First-principles data

Task: estimate the BLYP result for Na2Ti6O13 (C2/m).
Answer: unit-cell edge length a 15.411 Å, b-axis lattice constant 3.764 Å, c-axis length 9.388 Å and lattice angle β 99.15 deg

Q: What does r²SCAN+D3 give for rhombohedral BaLiB9O15 (R-3c, #167)?
A: The formation energy is -2.71 eV/atom.

Task: estimate the revPBE+D3 result for Th3P4-type Nd3Te4 (remark: 4f levels left out).
Answer: computed band gap 0.00 eV

Q: What does rVV10 give for β-brass (CuZn) (Pm-3m)?
A: The unit-cell edge length a is 2.978 Å.
When it is measured, a = 2.945 Å (CsCl type).